Simulation summary

compound & space group & system & functional & result \\
\hline
Y$_{3}$Pt(100) surface & Pnma, No. 62 & thickness t = 3.5 Å & r2SCAN & specific surface energy 1.22 J/m² \\
antiperovskite Sr$_{3}$SnO & Pm$\bar{3}$m, No. 221 & - & PBEsol & E$_{f}$ -1.56 eV per atom \\